First-principles data

* [Ce(HSO<sub>4</sub>)(H<sub>2</sub>O)<sub>7</sub>]²⁺(aq) ⇌ [Ce(SO<sub>4</sub>)(H<sub>2</sub>O)<sub>7</sub>]⁺(aq) + H⁺(aq), ligand, in any protonation state: sulfate: ωB97M-V/SMD//B3LYP-D4 with no outer waters and a literature proton hydration energy (remark: this method missed its lab check; the method's mean absolute error on like measurements is 4.1 log units) pKa at 25 °C -4.4, standard Gibbs energy of reaction at 25 °C -25.1 kJ/mol
* [Pd(NH<sub>2</sub>OH)(H<sub>2</sub>O)<sub>3</sub>]²⁺(aq) ⇌ [Pd(NH<sub>2</sub>OH)(OH)(H<sub>2</sub>O)<sub>2</sub>]⁺(aq) + H⁺(aq), ligand, in any protonation state: hydroxylamine: LC-ωPBE-D3(BJ)/SMD//B3LYP-D4 with no outer waters and a literature proton hydration energy (remark: the same calculation in ωB97M-V/SMD missed its lab check; the method's mean absolute error on like measurements is 4.1 log units) pKa at 25 °C -0.4
* [Pd(H<sub>2</sub>O)<sub>4</sub>]²⁺(aq) ⇌ [Pd(OH)(H<sub>2</sub>O)<sub>3</sub>]⁺(aq) + H⁺(aq): PBE0-D3(BJ)/SMD//B3LYP-D4 with 12 explicit outer waters (remark: the same calculation in ωB97M-V/SMD missed its lab check; the method's mean absolute error on like measurements is 2.2 log units; a structure keeps a stray imaginary mode) pKa at 25 °C 1.3
* acid dissociation equilibrium [Fe(NH<sub>3</sub>)<sub>2</sub>(H<sub>2</sub>O)<sub>4</sub>]³⁺ ⇌ [Fe(NH<sub>3</sub>)<sub>2</sub>(OH)(H<sub>2</sub>O)<sub>3</sub>]²⁺ + H⁺ in water: ωB97M-V/SMD//B3LYP-D4 with no outer waters and a literature proton hydration energy (remark: this method missed its lab check; the method's mean absolute error on like measurements is 4.1 log units) pKa at 25 °C -6.8, standard Gibbs energy of reaction at 25 °C -38.7 kJ/mol
* aqueous deprotonation step [Cu(C<sub>2</sub>O<sub>4</sub>)(H<sub>2</sub>O)]⁻ → [Cu(C<sub>2</sub>O<sub>4</sub>)(OH)]²⁻ + H⁺, ligand, in any protonation state: oxalate: ωB97M-V/SMD//B3LYP-D4 with 12 explicit outer waters plus a DLPNO-CCSD(T) correction found without them (remark: the same calculation in ωB97M-V/SMD missed its lab check; the method's mean absolute error on like measurements is 1.9 log units) pKa at 25 °C 8.7
* [Fe(C<sub>6</sub>H<sub>5</sub>O<sub>2</sub>)(H<sub>2</sub>O)<sub>4</sub>]²⁺(aq) ⇌ [Fe(C<sub>6</sub>H<sub>4</sub>O<sub>2</sub>)(H<sub>2</sub>O)<sub>4</sub>]⁺(aq) + H⁺(aq), ligand, in any protonation state: catecholate: ωB97M-V/SMD//B3LYP-D4 with no outer waters and a literature proton hydration energy (remark: this method missed its lab check; the method's mean absolute error on like measurements is 4.1 log units; a ligand is largely a radical, so the oxidation state is only formal) pKa at 25 °C -7.9, standard Gibbs energy of reaction at 25 °C -45.4 kJ/mol
* acid ionization [Ge(C<sub>6</sub>H<sub>4</sub>O<sub>2</sub>)(OH)<sub>2</sub>(H<sub>2</sub>O)](aq) ⇌ H⁺(aq) + [Ge(C<sub>6</sub>H<sub>4</sub>O<sub>2</sub>)(OH)<sub>3</sub>]⁻(aq), ligand, in any protonation state: catecholate: PBE0-D3(BJ)/SMD//B3LYP-D4 with no outer waters and a literature proton hydration energy (remark: the same calculation in ωB97M-V/SMD missed its lab check; the method's mean absolute error on like measurements is 4.1 log units) pKa at 25 °C 2.1
* aqueous deprotonation step [NbF<sub>5</sub>(OH)]⁻ → [NbOF<sub>5</sub>]²⁻ + H⁺: ωB97M-V/SMD//B3LYP-D4 with 12 explicit outer waters plus a DLPNO-CCSD(T) correction found without them (remark: the same calculation in ωB97M-V/SMD missed its lab check; the method's mean absolute error on like measurements is 1.9 log units) pKa at 25 °C -2.7
* the aqueous equilibrium [Fe(C2H6O7P2)(H2O)5]⁺ ⇌ [Fe(C2H6O7P2)(OH)(H2O)3] + H2O + H⁺, ligand, in any protonation state: 1-hydroxyethane-1,1-diphosphonate: PBE0-D3(BJ)/SMD//B3LYP-D4 with 12 explicit outer waters (remark: the same calculation in ωB97M-V/SMD missed its lab check; the method's mean absolute error on like measurements is 2.2 log units) pKa at 25 °C 1.8
* the aqueous equilibrium [Mg(OH)(H2O)5]⁺ ⇌ [Mg(OH)2(H2O)4] + H⁺: ωB97M-V/SMD//B3LYP-D4 with 12 explicit outer waters (remark: this method missed its lab check; the method's mean absolute error on like measurements is 1.6 log units) pKa at 25 °C 12.6, standard Gibbs energy of reaction at 25 °C 72.1 kJ/mol
* [Ni(OH)<sub>2</sub>(H<sub>2</sub>O)<sub>4</sub>]⁺(aq) = [Ni(OH)<sub>3</sub>(H<sub>2</sub>O)<sub>3</sub>](aq) + H⁺(aq): PBE0-D3(BJ)/SMD//B3LYP-D4 with 12 explicit outer waters (remark: the same calculation in ωB97M-V/SMD missed its lab check; the method's mean absolute error on like measurements is 2.2 log units) pKa at 25 °C 2.9
* dissociation of CH<sub>4</sub>S into H⁺ and CH<sub>3</sub>S⁻ in aqueous solution, ligand, in any protonation state: methanethiolate: DLPNO-CCSD(T)/CBS//B3LYP-D4 plus ωB97M-V/SMD solvation with no outer waters and a literature proton hydration energy (remark: the same calculation in ωB97M-V/SMD missed its lab check; the method's mean absolute error on like measurements is 3.2 log units) pKa at 25 °C 21.3
* acid dissociation equilibrium [Mo(NH<sub>3</sub>)(H<sub>2</sub>O)<sub>5</sub>]³⁺ ⇌ [Mo(NH<sub>3</sub>)(OH)(H<sub>2</sub>O)<sub>4</sub>]²⁺ + H⁺ in water: PBE0-D3(BJ)/SMD//B3LYP-D4 with 12 explicit outer waters (remark: the same calculation in ωB97M-V/SMD missed its lab check; the method's mean absolute error on like measurements is 2.2 log units) pKa at 25 °C 2.9
* the aqueous equilibrium [Fe(C3H2O4)(H2O)4]⁺ ⇌ [Fe(C3H2O4)(OH)(H2O)3] + H⁺, ligand, in any protonation state: malonate: r2SCAN-D4/SMD//B3LYP-D4 with 12 explicit outer waters (remark: the same calculation in ωB97M-V/SMD missed its lab check; the method's mean absolute error on like measurements is 2.6 log units) pKa at 25 °C 3.0
* acid ionization [HfCl<sub>2</sub>(OH)<sub>2</sub>(H<sub>2</sub>O)<sub>2</sub>](aq) ⇌ H⁺(aq) + [HfCl<sub>2</sub>(OH)<sub>3</sub>(H<sub>2</sub>O)]⁻(aq): ωB97M-V/SMD//B3LYP-D4 with 12 explicit outer waters (remark: this method missed its lab check; the method's mean absolute error on like measurements is 1.6 log units) pKa at 25 °C 3.9, standard Gibbs energy of reaction at 25 °C 22.2 kJ/mol
* [Mn(C<sub>3</sub>H<sub>4</sub>N<sub>2</sub>)(H<sub>2</sub>O)<sub>5</sub>]²⁺(aq) ⇌ [Mn(C<sub>3</sub>H<sub>4</sub>N<sub>2</sub>)(OH)(H<sub>2</sub>O)<sub>4</sub>]⁺(aq) + H⁺(aq), ligand, in any protonation state: pyrazole: PBE0-D3(BJ)/SMD//B3LYP-D4 with 12 explicit outer waters (remark: the same calculation in ωB97M-V/SMD missed its lab check; the method's mean absolute error on like measurements is 2.2 log units) pKa at 25 °C 7.9
* reaction [SiF<sub>4</sub>(OH)]⁻ + H<sub>2</sub>O ⇌ [SiF<sub>4</sub>(OH)<sub>2</sub>]²⁻ + H⁺ in aqueous solution: ωB97M-V/SMD//B3LYP-D4 with no outer waters and a literature proton hydration energy (remark: this method missed its lab check; the method's mean absolute error on like measurements is 4.1 log units) pKa at 25 °C 14.3, standard Gibbs energy of reaction at 25 °C 81.9 kJ/mol
* aqueous deprotonation step [SiF<sub>4</sub>(OH)(H<sub>2</sub>O)]⁻ → [SiF<sub>4</sub>(OH)<sub>2</sub>]²⁻ + H⁺: PBE0-D3(BJ)/SMD//B3LYP-D4 with 12 explicit outer waters (remark: the same calculation in ωB97M-V/SMD missed its lab check; the method's mean absolute error on like measurements is 2.2 log units) pKa at 25 °C 8.0
* [Zn(HSO<sub>4</sub>)(H<sub>2</sub>O)<sub>5</sub>]⁺(aq) = [Zn(SO<sub>4</sub>)(H<sub>2</sub>O)<sub>5</sub>](aq) + H⁺(aq), ligand, in any protonation state: sulfate: ωB97M-V/SMD//B3LYP-D4 with 12 explicit outer waters plus a DLPNO-CCSD(T) correction found without them (remark: the same calculation in ωB97M-V/SMD missed its lab check; the method's mean absolute error on like measurements is 1.9 log units) pKa at 25 °C -0.5
* aqueous equilibrium [ZnF3(H2O)2]⁻ ⇌ [ZnF3(OH)]²⁻ + H2O + H⁺: ωB97M-V/SMD//B3LYP-D4 with no outer waters and a literature proton hydration energy (remark: this method missed its lab check; the method's mean absolute error on like measurements is 4.1 log units) pKa at 25 °C 9.3, standard Gibbs energy of reaction at 25 °C 53.2 kJ/mol
* aqueous equilibrium [Ce(H2PO4)(H2O)7]²⁺ + H2O ⇌ [Ce(HPO4)(H2O)8]⁺ + H⁺, ligand, in any protonation state: phosphate: r2SCAN-D4/SMD//B3LYP-D4 with no outer waters and a literature proton hydration energy (remark: the same calculation in ωB97M-V/SMD missed its lab check; the method's mean absolute error on like measurements is 4.0 log units; Ce's f orbital was held fixed, which can move it by several kJ/mol) pKa at 25 °C 1.9
* [Mn(C<sub>2</sub>H<sub>3</sub>N<sub>3</sub>)(H<sub>2</sub>O)<sub>5</sub>]²⁺(aq) ⇌ [Mn(C<sub>2</sub>H<sub>2</sub>N<sub>3</sub>)(H<sub>2</sub>O)<sub>5</sub>]⁺(aq) + H⁺(aq), ligand, in any protonation state: 1,2,4-triazole: PBE0-D3(BJ)/SMD//B3LYP-D4 with no outer waters and a literature proton hydration energy (remark: the same calculation in ωB97M-V/SMD missed its lab check; the method's mean absolute error on like measurements is 4.1 log units) pKa at 25 °C 7.6
* the aqueous equilibrium [Cr(HO2)2(H2O)4]⁺ ⇌ [Cr(HO2)2(OH)(H2O)3] + H⁺, ligand, in any protonation state: peroxide: r2SCAN-D4/SMD//B3LYP-D4 with 12 explicit outer waters (remark: the same calculation in ωB97M-V/SMD missed its lab check; the method's mean absolute error on like measurements is 2.6 log units) pKa at 25 °C 2.4
* aqueous equilibrium C6H11N3O2²⁺ ⇌ C6H10N3O2⁺ + H⁺, ligand, in any protonation state: L-histidinate: r2SCAN-D4/SMD//B3LYP-D4 with no outer waters and a literature proton hydration energy (remark: the same calculation in ωB97M-V/SMD missed its lab check; the method's mean absolute error on like measurements is 3.4 log units) pKa at 25 °C -0.8
* conversion of aqueous [Ge(H<sub>2</sub>O)<sub>4</sub>]²⁺ to [Ge(OH)(H<sub>2</sub>O)<sub>2</sub>]⁺ and H⁺ accompanied by loss of one H<sub>2</sub>O: r2SCAN-D4/SMD//B3LYP-D4 with 12 explicit outer waters (remark: the same calculation in ωB97M-V/SMD missed its lab check; the method's mean absolute error on like measurements is 2.6 log units) pKa at 25 °C -3.9
* the aqueous equilibrium H2S2O3 ⇌ HS2O3⁻ + H⁺, ligand, in any protonation state: thiosulfate: r2SCAN-D4/SMD//B3LYP-D4 with no outer waters and a literature proton hydration energy (remark: the same calculation in ωB97M-V/SMD missed its lab check; the method's mean absolute error on like measurements is 3.4 log units) pKa at 25 °C -10.4
* [Ru(C<sub>3</sub>H<sub>4</sub>N<sub>2</sub>)(H<sub>2</sub>O)<sub>5</sub>]²⁺(aq) ⇌ [Ru(C<sub>3</sub>H<sub>4</sub>N<sub>2</sub>)(OH)(H<sub>2</sub>O)<sub>4</sub>]⁺(aq) + H⁺(aq), ligand, in any protonation state: pyrazole: ωB97M-V/C-PCM//B3LYP-D4 with no outer waters and a literature proton hydration energy (remark: the same calculation in ωB97M-V/SMD missed its lab check) pKa at 25 °C 6.3
* acid ionization [NbOCl<sub>2</sub>(OH)(H<sub>2</sub>O)<sub>2</sub>](aq) ⇌ H⁺(aq) + [NbOCl<sub>2</sub>(OH)<sub>2</sub>(H<sub>2</sub>O)]⁻(aq): LC-ωPBE-D3(BJ)/SMD//B3LYP-D4 with no outer waters and a literature proton hydration energy (remark: the same calculation in ωB97M-V/SMD missed its lab check; the method's mean absolute error on like measurements is 4.1 log units) pKa at 25 °C 2.5
* the aqueous equilibrium [FeF(H2O)5]²⁺ ⇌ [FeF(OH)(H2O)4]⁺ + H⁺: PBE0-D3(BJ)/SMD//B3LYP-D4 with 12 explicit outer waters (remark: the same calculation in ωB97M-V/SMD missed its lab check; the method's mean absolute error on like measurements is 2.2 log units) pKa at 25 °C 0.9
* aqueous equilibrium [Cu(SO4)(H2O)3]⁻ ⇌ [Cu(SO4)(OH)]²⁻ + 2 H2O + H⁺, ligand, in any protonation state: sulfate: r2SCAN-D4/SMD//B3LYP-D4 with no outer waters and a literature proton hydration energy (remark: the same calculation in ωB97M-V/SMD missed its lab check; the method's mean absolute error on like measurements is 4.0 log units) pKa at 25 °C 7.7
* aqueous deprotonation step [NbOCl<sub>2</sub>(OH)<sub>2</sub>(H<sub>2</sub>O)]⁻ → [NbOCl<sub>2</sub>(OH)<sub>3</sub>]²⁻ + H⁺: ωB97M-V/SMD//B3LYP-D4 with 12 explicit outer waters plus a DLPNO-CCSD(T) correction found without them (remark: the same calculation in ωB97M-V/SMD missed its lab check; the method's mean absolute error on like measurements is 1.9 log units) pKa at 25 °C 5.1
* [Pt(OH)(H<sub>2</sub>O)<sub>3</sub>]⁺(aq) = [Pt(OH)<sub>2</sub>(H<sub>2</sub>O)<sub>2</sub>](aq) + H⁺(aq): ωB97M-V/SMD//B3LYP-D4 with no outer waters and a literature proton hydration energy (remark: this method missed its lab check; the method's mean absolute error on like measurements is 4.1 log units) pKa at 25 °C 1.3, standard Gibbs energy of reaction at 25 °C 7.7 kJ/mol